An In atom (with a share of the trapped electrons; neighbours O at 2.10, 2.24 and 2.30 Å; nearest metal In at 2.99 Å; 3.11 Å from the defect) at interstitial H (charge -1; as a hydroxyl; nearest metals Zn at 2.4 Å, Ga at 2.4 Å, Zn at 2.7 Å, In at 3.1 Å and In at 3.3 Å) in InGaZnO4 (amorphous) was studied in r2SCAN ΔSCF (remark: not checked against measurements; a learned potential made the glass; metals trap two of the electrons, and in HSE06 such forms are almost never as stable as charge +1; includes a lasting rearrangement of the glass; without the cell's charged background, about 0.2 eV higher per unit of positive charge), where its In 3d XPS binding energy shift vs. the mean over In atoms in the defect-free film equals 0.35 eV. An In atom (with a share of the trapped electrons; neighbours O at 2.12, 2.17, 2.20 and 2.26 Å; nearest metal In at 3.04 Å; 4.05 Å from the defect) at interstitial H (charge -1; as a hydroxyl; nearest metals In at 2.6 Å, In at 2.7 Å, In at 2.8 Å, In at 2.9 Å and In at 2.9 Å) in amorphous In2O3 was studied in HSE06 ΔSCF on r2SCAN geometries (remark: not checked against measurements; a learned potential made the glass; it may ionize in a larger cell; metals trap two of the electrons, and in HSE06 such forms are almost never as stable as charge +1; includes a lasting rearrangement of the glass; without the cell's charged background, about 0.2 eV higher per unit of positive charge), where its In 3d XPS binding energy shift vs. the mean over In atoms in the defect-free film equals -0.58 eV.